Computed values

tetragonal Na2Fe2OS2 (I4/mmm) by CHGNet 0.3.0 (machine-learned potential) -> Hill-averaged shear modulus G_H 9.89 GPa, isotropic Young's modulus in the Voigt–Reuss–Hill (VRH) scheme 27.86 GPa, elastic stiffness constant C11 78.57 GPa, elastic stiffness constant C12 72.45 GPa, elastic stiffness constant C13 31.08 GPa, elastic stiffness constant C33 56.21 GPa
tetragonal TaPd6Al (P4/mmm) by MACE-MPA-0 (machine-learned potential) -> Hill-averaged shear modulus G_H 87.57 GPa, isotropic Young's modulus in the Voigt–Reuss–Hill (VRH) scheme 228.5 GPa, elastic stiffness constant C11 287.2 GPa, elastic stiffness constant C12 155.1 GPa, elastic stiffness constant C13 149.4 GPa, elastic stiffness constant C33 271.6 GPa
cubic HgRh2O4 (Fd-3m) by PET-MAD-S 1.6 (machine-learned potential) -> Hill-averaged shear modulus G_H 33.91 GPa, isotropic Young's modulus in the Voigt–Reuss–Hill (VRH) scheme 95.28 GPa, elastic stiffness constant C11 195.7 GPa, elastic stiffness constant C12 152.8 GPa, elastic stiffness constant C44 46.08 GPa, Poisson's ratio (Hill) 0.405
LaScF6 (Fm-3m) by SevenNet-l3i5 (machine-learned potential) -> Hill-averaged shear modulus G_H 24.82 GPa, isotropic Young's modulus in the Voigt–Reuss–Hill (VRH) scheme 68.20 GPa, elastic stiffness constant C11 200.1 GPa, elastic stiffness constant C12 35.34 GPa, elastic stiffness constant C44 7.69 GPa, Poisson's ratio (Hill) 0.374
monoclinic ordered HfGe0.5Si0.5O4 (C2/m) by PBEsol -> Hill-averaged shear modulus G_H 123.9 GPa, isotropic Young's modulus in the Voigt–Reuss–Hill (VRH) scheme 316.7 GPa, Poisson's ratio (Hill) 0.278, longitudinal wave velocity of the polycrystalline aggregate 7.247 km s⁻¹, polycrystalline transverse sound velocity 4.017 km s⁻¹
CoZnSi (P21/m) by SevenNet-0 (machine-learned potential) -> Hill-averaged shear modulus G_H 36.22 GPa, isotropic Young's modulus in the Voigt–Reuss–Hill (VRH) scheme 98.11 GPa, Poisson's ratio (Hill) 0.354, longitudinal wave velocity of the polycrystalline aggregate 5.084 km s⁻¹, polycrystalline transverse sound velocity 2.415 km s⁻¹, elastic-constant Debye temperature T_D 339.0 K
tetragonal Pt2CuAu (I4/mmm) by PET-OMAD-S (machine-learned potential) -> Hill-averaged shear modulus G_H 46.95 GPa, isotropic Young's modulus in the Voigt–Reuss–Hill (VRH) scheme 131.3 GPa, elastic stiffness constant C11 253.0 GPa, elastic stiffness constant C12 218.0 GPa, elastic stiffness constant C13 185.6 GPa, elastic stiffness constant C33 262.7 GPa
orthorhombic TaNb3Mo3Pt (Pmmm) by MACE-MPA-0 (machine-learned potential) -> Hill-averaged shear modulus G_H 81.03 GPa, isotropic Young's modulus in the Voigt–Reuss–Hill (VRH) scheme 218.7 GPa, Γ-point frequency of the computational cell's topmost phonon branch 229.7 1/cm, mixing enthalpy with respect to Pmmm Nb4Mo3Pt and Pmmm Ta4Mo3Pt 1.735 meV/atom, Poisson's ratio (Hill) 0.349, longitudinal wave velocity of the polycrystalline aggregate 5.500 km s⁻¹
monoclinic MgPt2Si2 (C2/m) by MACE-MPA-0 (machine-learned potential) -> Hill-averaged shear modulus G_H 54.93 GPa, isotropic Young's modulus in the Voigt–Reuss–Hill (VRH) scheme 146.3 GPa, Poisson's ratio (Hill) 0.332, longitudinal wave velocity of the polycrystalline aggregate 4.832 km s⁻¹, polycrystalline transverse sound velocity 2.424 km s⁻¹, elastic-constant Debye temperature T_D 316.5 K
La2Zn2GeSn (P-6m2) by PET-OMat-S (machine-learned potential) -> Hill-averaged shear modulus G_H 44.02 GPa, isotropic Young's modulus in the Voigt–Reuss–Hill (VRH) scheme 107.2 GPa, elastic stiffness constant C11 132.9 GPa, elastic stiffness constant C12 37.76 GPa, elastic stiffness constant C13 39.30 GPa, elastic stiffness constant C33 84.02 GPa
CdSc2S4 (P-42m) by PET-OMat-S (machine-learned potential) -> Hill-averaged shear modulus G_H 10.33 GPa, isotropic Young's modulus in the Voigt–Reuss–Hill (VRH) scheme 27.48 GPa, elastic stiffness constant C11 38.44 GPa, elastic stiffness constant C12 26.30 GPa, elastic stiffness constant C13 21.09 GPa, elastic stiffness constant C33 32.08 GPa
rhombohedral BiInO3 (R3c) by r²SCAN -> Hill-averaged shear modulus G_H 33.30 GPa, isotropic Young's modulus in the Voigt–Reuss–Hill (VRH) scheme 89.54 GPa, elastic stiffness constant C11 179.0 GPa, elastic stiffness constant C12 116.2 GPa, elastic stiffness constant C13 49.22 GPa